- ZrZnSb2 (space group Amm2): PET-OMat-S (machine-learned potential) atomic volume 22.7 Å^3/atom